{"compound": "InGaZnO4 quenched into the amorphous state at 3 K ps⁻¹", "system": "H atom (neighbours Zn at 1.65 Å (which has 3 O), In at 1.95 Å (5 O); nearest O at 2.47 and 2.47 Å) at interstitial H (charge -1; as H on metal; nearest metals Zn at 1.7 Å, In at 2.0 Å, Ga at 2.4 Å, Zn at 3.0 Å and Ga at 3.1 Å)", "method": "LAK on r²SCAN geometries", "remark": "such values missed their lab check, which had only other elements; a learned potential made the glass; usually not the lowest form at this charge", "C_Q (e²qQ/h) of ²H [MHz]": 0.065, "electric field gradient asymmetry parameter": 0.35}